Simulation summary

Task: estimate the EAM (force field) result for epsilon-Co (space group P4₁32) ((001) in-plane biaxial strain of -1.2%).
Answer: energy relative to the unstrained structure 2.321 meV per atom and mean in-plane stress (negative in compression) -2.765 GPa

Task: estimate the HSE12s result for AsCsCu (space group C2/m) ((100) in-plane biaxial strain of -1.5%) (remark: doubtful: the k-mesh, or the interpolation on it, may be too coarse).
Answer: energy relative to the unstrained structure 2.975 meV per atom and mean in-plane stress (negative in compression) -0.980 GPa

Q: What does PET-OMat-S (machine-learned potential) give for Pd₂Si₂Sr (space group P4/nmm) (+1.12% shear, axes [001] and [110])?
A: The energy relative to the unstrained structure is 0.326 meV per atom and the shear stress is 0.500 GPa.

Task: estimate the r2SCAN result for W (space group Pm-3n) (-1.5% uniaxial strain along [110], other dimensions held).
Answer: energy relative to the unstrained structure 5.998 meV per atom and uniaxial stress (tension positive) -7.968 GPa

Q: What does r2SCAN give for Rh₈Ru (space group I4/mmm) ((001) in-plane biaxial strain of +2%) (remark: doubtful)?
A: The energy relative to the unstrained structure is 15.12 meV per atom.

Task: estimate the LDA+SOC result for AlAu₄Ga₃Zr₄ (space group P4̄3m) (uniaxially strained by +3% along [001], zero transverse strain).
Answer: energy relative to the unstrained structure 10.34 meV per atom and uniaxial stress (tension positive) 5.434 GPa

Task: estimate the PBEsol result for NW (space group P6₃mc) ((0001) in-plane biaxial strain of +1.6%) (remark: doubtful).
Answer: energy relative to the unstrained structure 8.515 meV per atom

Task: estimate the r2SCAN result for PaRu2In (space group Fm-3m) (+1.6% biaxial strain in the (001) plane).
Answer: energy relative to the unstrained structure 6.929 meV per atom and mean in-plane stress (negative in compression) 3.879 GPa

Task: estimate the PET-OMat-S (machine-learned potential) result for Co₆Ge₂Sc₃U (space group P3m1) (+3% equibiaxial strain in (0001), other strain components zero).
Answer: energy relative to the unstrained structure 23.36 meV per atom and mean in-plane stress (negative in compression) 8.162 GPa

Task: estimate the r2SCAN result for HgMgS₂ (space group Cm) ((001) in-plane biaxial strain of -1%).
Answer: energy relative to the unstrained structure 1.010 meV per atom and mean in-plane stress (negative in compression) -0.648 GPa

Task: estimate the PBEsol result for OSiSr₃ (space group Imma) ((100) in-plane biaxial strain of +0.5%).
Answer: energy relative to the unstrained structure 0.420 meV per atom and mean in-plane stress (negative in compression) 0.577 GPa

Task: estimate the SevenNet-0 (machine-learned potential) result for Sr2SnO4 (space group P21/c) (+0.8% uniaxial strain along [010]).
Answer: energy relative to the unstrained structure 0.353 meV per atom and uniaxial stress (tension positive) 0.794 GPa

Q: What does PET-OMat-S+D3(BJ) (machine-learned potential) give for Bi5SbS4Te5 (space group P3m1) (+1% biaxial strain in the (0001) plane)?
A: The energy relative to the unstrained structure is 1.313 meV per atom and the mean in-plane stress (negative in compression) is 0.708 GPa.

Q: What does PET-OMat-S (machine-learned potential) give for Co₃Mn₂Pt₃ReV₃ (space group P1̄) (+1.5% equibiaxial strain in (100), other strain components zero)?
A: The energy relative to the unstrained structure is 6.462 meV per atom and the mean in-plane stress (negative in compression) is 5.555 GPa.

Task: estimate the r2SCAN result for GeHg₂Te₄ (space group I4̄) ((100) in-plane biaxial strain of -3%).
Answer: energy relative to the unstrained structure 7.719 meV per atom and mean in-plane stress (negative in compression) -1.255 GPa

Q: What does r2SCAN give for As₂Ba₃Be₃H₃P (space group R3) ((101̄0) in-plane biaxial strain of +0.8%)?
A: The energy relative to the unstrained structure is 0.819 meV per atom and the mean in-plane stress (negative in compression) is 1.002 GPa.

Q: What does PBEsol give for Sc2Ru3Co (space group R-3m) (+2% uniaxial strain along [0001], other dimensions held)?
A: The energy relative to the unstrained structure is 5.406 meV per atom and the uniaxial stress (tension positive) is 5.834 GPa.

Q: What does PET-OMAD-S (machine-learned potential) give for SnCdSSe (space group P2/m) (-1.6% biaxial strain in the (001) plane)?
A: The energy relative to the unstrained structure is 3.040 meV per atom and the mean in-plane stress (negative in compression) is -1.328 GPa.

Q: What does rev-vdW-DF2 give for SnC6Si (space group Amm2) (+2% uniaxial strain along [010], other dimensions held)?
A: The energy relative to the unstrained structure is 0.328 meV per atom and the uniaxial stress (tension positive) is 0.471 GPa.

Task: estimate the r2SCAN result for CsTe₅TiU (space group Pmma) ((001) in-plane biaxial strain of +1.6%) (remark: doubtful).
Answer: energy relative to the unstrained structure 2.637 meV per atom

Q: What does LDA give for Hg₃S₂Te₂Zn (space group P3m1) ((0001) in-plane biaxial strain of -2.4%)?
A: The energy relative to the unstrained structure is 10.07 meV per atom and the mean in-plane stress (negative in compression) is -2.352 GPa.

Q: What does PET-OMat-S (machine-learned potential) give for AsGaPt₅ (space group P4/mmm) (+1.5% shear, axes [100] and [001])?
A: The energy relative to the unstrained structure is 0.738 meV per atom and the shear stress is 0.963 GPa.

Task: estimate the r2SCAN result for In4Ga3AlAs8 (space group P-4m2) (+3% uniaxial strain along [110]).
Answer: energy relative to the unstrained structure 4.812 meV per atom and uniaxial stress (tension positive) 2.077 GPa

Q: What does MACE-MPA-0 (machine-learned potential) give for NbSe₄Y (space group C2/c) ((100) in-plane biaxial strain of +2.25%)?
A: The energy relative to the unstrained structure is 5.227 meV per atom and the mean in-plane stress (negative in compression) is 1.480 GPa.

Task: estimate the EAM (force field) result for Mo₂Ni (space group I4/mcm) ((001) in-plane biaxial strain of +1.6%).
Answer: energy relative to the unstrained structure 10.28 meV per atom and mean in-plane stress (negative in compression) 7.124 GPa

Q: What does MEAM (force field) give for A15 CoV₃ (uniaxial strain ∥ [001]: -2%)?
A: The energy relative to the unstrained structure is 2.627 meV per atom and the uniaxial stress (tension positive) is -3.271 GPa.

Q: What does r2SCAN give for hexagonal La₂O₂S (space group P3̄m1) ((0001) in-plane biaxial strain of +3%)?
A: The energy relative to the unstrained structure is 18.19 meV per atom and the mean in-plane stress (negative in compression) is 4.726 GPa.

Task: estimate the SevenNet-0+D3(BJ) (machine-learned potential) result for CdZn3O4 (space group R-3m) (+2% biaxial strain in the (0001) plane).
Answer: energy relative to the unstrained structure 6.767 meV per atom and mean in-plane stress (negative in compression) 5.018 GPa

Q: What does r2SCAN+D3(BJ) give for GeO₄Zr (space group P4/nbm) ((001) in-plane biaxial strain of +2%)?
A: The energy relative to the unstrained structure is 11.24 meV per atom and the mean in-plane stress (negative in compression) is 8.514 GPa.

Q: What does r2SCAN give for MgPbSe₄Sn₂ (space group P2/m) (+1.8% shear, axes [100] and [010])?
A: The energy relative to the unstrained structure is 0.744 meV per atom and the shear stress is 0.505 GPa.

Q: What does r2SCAN+D3(BJ) give for Te₅Zr (space group Cmcm) (uniaxial strain ∥ [001]: +1.5%)?
A: The energy relative to the unstrained structure is 1.417 meV per atom and the uniaxial stress (tension positive) is 0.863 GPa.

Task: estimate the PET-OMat-S (machine-learned potential) result for WMoRuCo5 (space group C2) (-2.4% uniaxial strain along [010]).
Answer: energy relative to the unstrained structure 8.368 meV per atom and uniaxial stress (tension positive) -9.232 GPa